Task: estimate the r2SCAN+rVV10 result for Na$_{6}$MnCl$_{8}$ (space group Fm-3m, no. 225).
Answer: ΔE$_{f}$ -2.06 eV per atom

Q: What does PBE+SOC give for Ba3SrF4Cl4 (space group I4mm) (remark: doubtful: it includes the strain energy of another functional's geometry)?
A: The ΔE$_{f}$ is -3.59 eV per atom.

Q: What does SevenNet-0 (machine-learned potential) give for Lu$_{2}$TaNbO$_{8}$ (space group P2, no. 3) (remark: doubtful: it relaxed to a cell whose proportions differ from the given one's by over 8%)?
A: The ΔE$_{f}$ is -3.24 eV per atom.

Task: estimate the DFT (PBEsol) result for Zn4Se2TeS (space group I-42m).
Answer: ΔE$_{f}$ -0.62 eV per atom

Q: What does DFT-LDA give for Pb$_{3}$SeTe$_{2}$ (space group P-3m1, no. 164) (remark: doubtful: it includes the strain energy of another functional's geometry)?
A: The ΔE$_{f}$ is -0.40 eV per atom.

Task: estimate the DFT (PBEsol) result for FeCoNi$_{4}$B$_{6}$ (space group Cm, no. 8) (remark: doubtful: it includes the strain energy of another functional's geometry).
Answer: ΔE$_{f}$ -0.36 eV per atom

Task: estimate the r2SCAN meta-GGA result for La$_{7}$Sc (space group P-6m2, no. 187).
Answer: ΔE$_{f}$ 0.04 eV per atom

Q: What does DFT (PBEsol) give for layered perovskite KLaTiO$_{4}$?
A: The ΔE$_{f}$ is -3.07 eV per atom.

Q: What does PBE+D3(BJ) give for ordered Sb$_{2}$S$_{1.5}$Te$_{1.5}$ (space group Cm, no. 8)?
A: The ΔE$_{f}$ is -0.21 eV per atom.

Q: What does PW91 give for ordered PdGe$_{0.5}$Si$_{0.5}$ (space group P2$_{1}$, no. 4) (remark: doubtful: it includes the strain energy of another functional's geometry)?
A: The ΔE$_{f}$ is -0.32 eV per atom.

Q: What does revPBE+D3(BJ) give for ordered Cs$_{0.5}$Li$_{0.5}$Br (space group P4/nmm, no. 129)?
A: The ΔE$_{f}$ is -1.94 eV per atom.

Task: estimate the DFT (PBE) result for corundum-type titanium(III) oxide.
Answer: ΔE$_{f}$ -2.87 eV per atom
When it is measured, the formation enthalpy is -1520.9 kJ/mol (β, 298 K).